crystal, space group, system, theory, remark, result
tetragonal Cr4W (110), I4/m, 13.7 Å thin film, vdW-DF-C09, -, work function 3.63 eV
tetragonal Au3Ni (110), P4/mmm, 10.2 Å thin film, vdW-DF3-opt1, -, density of states within about 0.2 eV of the Fermi level 0.826 states/eV per atom
tetragonal Ir2LaB2C (100), I4/mmm, 3.8 Å thin film, v2-sregTM, doubtful, density of states within about 0.2 eV of the Fermi level 0.641 states/eV per atom
Cu3SbSe4, I-42m, "Mo substituting for Sb, 1 in 4", PBEsol, -, substitution energy 0.23 eV
tetragonal Ir8Hf (110), I4/mmm, 11.6 Å thin film, r2SCAN+SOC, -, work function 5.25 eV
rhombohedral RhKTe2, R3m, -, PBEsol, -, lattice constant a 4.078 Å; lattice constant c 22.90 Å; density 6.001 g/cm³; mean distance to the nearest neighbour 2.868 Å; shortest distance between two atoms 2.670 Å
monoclinic IrNi2V3, C2/m, -, PBEsol, -, formation energy -0.33 eV/atom
Sc4Zn3Si, R-3m, -, LDA, -, density of states within about 0.4 eV of the Fermi level 0.694 states/eV per atom